Computed values

When anatase-phase TiO2 with 1 Ti replaced by Y and 1 O replaced by Cl in a cell of 8 formula units (most stable of the configurations tested, unstressed) is calculated with r2SCAN+rVV10 (remark: this method missed its lab check; these methods wrongly put other TiO2 phases below rutile), the ΔE_tot w.r.t. the rutile-type phase is 123.7 meV per formula unit.
When SF6 on clean amorphous InGaZnO4 (0.86 intact molecules per nm²) is calculated with r2SCAN+rVV10 (remark: one small patch, and a learned potential made the glass), the closest bonding distance of adsorbate F to surface Zn is 2.39 Å and the largest Δr(S–F) upon adsorption is 0.036 Å.
We ran rev-vdW-DF2 on the reaction Ru(EtCp)2* → Ru(EtCp)* + (EtCp)* on Ru(10-11) (remark: this method puts whole depositions too far uphill) and found that its reaction energy with each species adsorbed separately is -3.01 eV.
When a shorted capacitor of monoclinic (P21/c) ZrO2 (001) between Ru(0001) electrodes (8 cation planes thick, clamped to the polar phase's lattice, twofold axis a along the polar phase's long axis, hcp Ru strained to fit the film, abrupt single-domain model) is calculated with TASK on r2SCAN+rVV10 geometries (remark: not checked against measurements; the electrode is strained by up to 5.5%), the through-thickness electric field in the film (absolute value) is 0.0 MV/cm.